the first transition state in the aqueous cleavage of the Si-C bond of SiF3-CH2CH2SiH3 (a cluster model of SiC or SiCO) by water (3 further explicit waters, in pure water, associative path; at this point: Si-O forms and 2 H transfers) was studied in B3LYP-D4/C-PCM, where its Si-C distance (bond to the leaving group) equals 1.877 Å, its magnitude of the imaginary frequency equals 483 cm-1, its Si-O distance (forming bond) equals 1.805 Å and its angle between the forming bond and the bond to the leaving group equals 92 degrees.

the gas-phase dissociation Rh(hfac)(cod)⁻ → Rh(cod) + hfac⁻ (cod: 1,5-cyclooctadiene, hfac: hexafluoroacetylacetonato) was studied in ωB97M-V//ωB97X-D3(BJ) (remark: not checked against measurements), where its dissociation energy at 0 K equals 2.12 eV.

(310) cleavage of Al (space group Fm-3m) (cleaved with a step, in-plane cell dimensions 6.31 × 7.98 Å) was studied in RPBE on rescaled r²SCAN geometries (remark: not checked against measurements), where its relaxed work of separation (both faces together, for the lowest structure found in r2SCAN) equals 1.858 J/m².

Within rev-vdW-DF2//r²SCAN+rVV10, ZnEt2 adsorbed on amorphous Si2N2O with 1.7 NH2, 3.4 OH and 3.4 NH per nm² (0.85 intact molecules per nm²) (remark: not checked against measurements; one small patch, and a learned potential made the glass; the surface is metastable, as it has a lower form) is found to have an adsorption energy (negative if bound) of -0.62 eV.

C-site Co (Co(C)) in 4H-SiC (space group P6_3mc) (lattice site of multiplicity 2 and Wyckoff letter a, bonded to 4 Si, bond lengths averaging 1.89 Å) was studied in DD-RSH-CAM, where its distance from the Co atom to its nearest neighbour, C (charge +3) equals 2.05 Å, its displacement of the Co atom from the lattice site (charge +3) equals 1.43 Å, its distance from the Co atom to its nearest neighbour, Si (charge +2) equals 2.15 Å, its displacement of the Co atom from the lattice site (charge +2) equals 1.21 Å, its distance from the Co atom to its nearest neighbour, Si (charge +1) equals 2.09 Å and its displacement of the Co atom from the lattice site (charge +1) equals 1.15 Å.

N on O's site in HfSiO4 (space group I41/amd) (charge +3, spin 1, about C1 symmetry, nucleus: Si with 4 O at 1.58 to 1.77 Å, 2.4 Å from the atom with the most spin) was studied in HSE06 (remark: this charge is never the stable one; a lower, rearranged state exists; the isotropic part lacks core polarization), where its principal ²⁹Si hyperfine value (smallest in size) equals -18.2 MHz, its principal ²⁹Si hyperfine value (middle in size) equals -18.5 MHz and its principal ²⁹Si hyperfine value (largest in size) equals -25.3 MHz.

NH3 on Ni(111) was studied in detailed balance with unit sticking on rev-vdW-DF2 (remark: this method missed its lab check on binding energies), where its log10 of the desorption rate constant in s⁻¹ (200 °C) equals 5.8, its log10 of the desorption rate constant in s⁻¹ (300 °C) equals 7.3 and its log10 of the desorption rate constant in s⁻¹ (400 °C) equals 8.4.

Within r²SCAN+rVV10//rev-vdW-DF2, the reaction CH3NCH* → CH3NC* + H* on Ru/Si-terminated CsCl-type RuSi(110) (remark: not checked against measurements) is found to have a reaction energy (each species adsorbed separately) of 0.11 eV.

Zn on Ba's site in tetragonal BaTiO3 (space group P4mm) was studied in r²SCAN with HSE06 band edges (remark: the perfect host is probably unstable at 0 K; a further charge may be stable), where its highest stable charge equals 1 e and its lowest stable charge equals 0.00 e.

Within PBEsol on HSE06 geometries, the Cu–C complex (Cu(i)–C(Si)) in α-quartz SiO2 (space group P3_221) (charge 0, spin 1/2, about C2 symmetry, nucleus: Cu with 2 O at 1.78 Å and 1 C at 1.91 Å, part of the defect and with the most spin) (remark: not checked against measurements) is found to have a quadrupole coupling eQVzz/h of ⁶³Cu of -32.0 MHz.

HfBr4 on the Si(100)-(2×1):Cl surface, one Cl on every dimer atom (0.85 intact molecules per nm²) was studied in RPBE-D3//r²SCAN+rVV10 (remark: not checked against measurements; at best metastable, as a reacted form is lower in r2SCAN+rVV10), where its adsorption energy (negative if bound) equals -0.35 eV.

O⁻ production by DEA to gas-phase WOCl with WCl as the neutral fragment was studied in r²SCAN-D4//ωB97X-D3(BJ) (remark: not checked against measurements), where its thermochemical threshold energy at 0 K equals 6.17 eV.

B3 (zinc blende) Al0.75Sc0.25N containing 18.8 at.% substitutional Mg (cation-site basis) and 6.25% compensating V_N (N-site basis) (zero pressure, one Al27Sc12Mg9N45 SQS) was studied in r2SCAN (remark: not checked against measurements), where its lattice constant a equals 4.588 Å.

Hf-site Be (Be(Hf)) in m-HfO2 (M_tot = 0 μ_B at q = 0, M_tot = 1 μ_B at q = -1, metastable state at q = -1) was studied in HSE06 (remark: it has rearranged away from the named sites; the same atoms are lower as another defect; one charge is never the lowest (negative U)), where its mass-weighted displacement ΔQ between the charge states (0/-1) equals 6.11 amu^½ Å and its largest displacement of an atom between the charge states (0/-1) equals 0.89 Å.

Within scalar-relativistic r²SCAN, an isolated pair of neutral H and Cl atoms (lowest electronic state found) is found to have a highest occupied orbital energy (0.6 Å apart) of -8.91 eV, a highest occupied orbital energy (0.7 Å apart) of -8.81 eV, a highest occupied orbital energy (0.8 Å apart) of -8.73 eV, a highest occupied orbital energy (0.9 Å apart) of -8.65 eV, a highest occupied orbital energy (1 Å apart) of -8.58 eV and a highest occupied orbital energy (1.1 Å apart) of -8.50 eV.

Within r²SCAN+rVV10//rev-vdW-DF2, the elementary step HCN* + * → CH* + N* on Rh(111) (remark: not checked against measurements; the slab's lower magnetic state isn't used) is found to have a reaction energy (each species adsorbed separately) of -0.85 eV.